Cs3RbRe2O8 (C2/m) by DFT-r2SCAN → electrons per atom (filled shells, Cs 5p) 5.9, band centre from the valence band top (filled shells, Cs 5p) -9.56 eV, electrons per atom (filled shells, Rb 4p) 5.9, band centre from the valence band top (filled shells, Rb 4p) -11.81 eV, electrons per atom (filled shells, Re 5d) 4.2, band centre from the valence band top (filled shells, Re 5d) -6.72 eV